Calculated properties

Task: estimate the PBE result for In3PAsSb (space group Cm) (+2.25% biaxial strain in the (001) plane, other dimensions held).
Answer: E(ε) − E(0) 9.924 meV/atom and mean in-plane normal stress in the tension-positive convention 2.205 GPa

Q: What does MEAM (force field) give for SiC (space group R-3m) (uniaxial strain ε = +1.6% along [11-20])?
A: The wavenumber of the lowest-lying optical phonon at the Brillouin zone centre (negative if imaginary) is 324.0 1/cm.

Q: What does PBE give for ordered ScIn0.5Ga0.5O3 (space group P-3m1)?
A: The a is 3.402 Å, the unit-cell parameter c is 12.59 Å, the crystallographic density Dx is 4.873 g/cm^3 and the ⟨dNN⟩ is 2.086 Å.

Task: estimate the PET-OMAD-S (machine-learned potential) result for Y3Sc2AlN6 (space group P3m1).
Answer: ΔHf -1.75 eV/atom